SCAN+rVV10 predicts that a TiGa(001) slab (I4₁/amd, no. 141) (slab thickness = 4.8 Å) (remark: doubtful: it includes the strain energy of another functional's geometry) has a surface energy per unit area of 1.76 J/m^2.